DFT results

Calculations on Al at the Σ9 (114)[1-10] symmetric tilt grain boundary in fcc Cu (substituting on the most compressed Cu site, one solute atom per 1.08 nm²) with DFT-r2SCAN (remark: this method missed its lab check) yield an E_seg relative to a substitutional site in bulk Cu (negative if bound) of 0.03 eV.